Simulation summary

compound; space group; system; method; enthalpy of solution of Hf substituting for Ti [eV]; E_sol(Hf_Ti) at the solubility limit [eV]; volume change per Hf atom substituting for Ti [Å^3]
Ti4BN2; Cmcm; Hf in dilute solid solution; r2SCAN meta-GGA; -0.22; 0.15; 4.6